Simulation summary

Compound & Method & Remark & Thermochemical threshold energy at 0 K [eV] \\
\hline
gas-phase dissociative ionization e⁻ + AuMe → Au⁺ + CH3 + 2 e⁻ & B2GP-PLYP-D3(BJ)//ωB97X-D3(BJ) & not checked against measurements & 11.87 \\